First-principles data

Crystal	Method	Remark	Result
a single Mn adatom at a B step (with a triangular microfacet) of Ru(0001)	transition-state theory on r2SCAN+rVV10 with PBEsol's prefactor	this method missed its lab check on barriers; the program warned about an electronic state; the slab's magnetism may be an artefact; the prefactor is assumed, and may be tenfold off	rate per path of descending the step by exchange (25 °C) 0.00021 s⁻¹; rate per path of descending the step by exchange (100 °C) 0.36 s⁻¹; rate per path of descending the step by exchange (250 °C) 1700 s⁻¹; rate per path of descending the step by exchange (400 °C) 190000 s⁻¹
a single Co adatom at a close-packed step of Rh(100)	transition-state theory on r2SCAN+rVV10 with PBEsol's prefactor	this method missed its lab check on barriers; the program warned about an electronic state; the slab's magnetism may be an artefact; the prefactor is assumed, and may be tenfold off	rate per path of descending the step by exchange (25 °C) 6.2e-06 s⁻¹; rate per path of descending the step by exchange (100 °C) 0.023 s⁻¹; rate per path of descending the step by exchange (250 °C) 260 s⁻¹; rate per path of descending the step by exchange (400 °C) 47000 s⁻¹
one Al adatom at the A step of Pd(111), the step with a square microfacet	transition-state theory on PBEsol	the same calculation in r2SCAN+rVV10 missed its lab check on barriers; the adatom is metastable, as it's lower once it enters or rearranges the surface; the prefactor is assumed, and may be tenfold off; only a scale, as the barrier is under 3 kT	rate per path of descending the step by exchange (250 °C) 2.5e+11 s⁻¹; rate per path of descending the step by exchange (400 °C) 4.7e+11 s⁻¹
single Co adatom at a close-packed step on the Mo(110) surface	transition-state theory on r2SCAN+rVV10	this method missed its lab check on barriers; the search for paths was incomplete; a saddle lies slightly off the traced path; functionals disagree on its spin; the slab's magnetism may be an artefact; the prefactor is assumed, and may be tenfold off	rate per path of descending the step by exchange (25 °C) 0.00094 s⁻¹; rate per path of descending the step by exchange (100 °C) 1.2 s⁻¹; rate per path of descending the step by exchange (250 °C) 4000 s⁻¹; rate per path of descending the step by exchange (400 °C) 370000 s⁻¹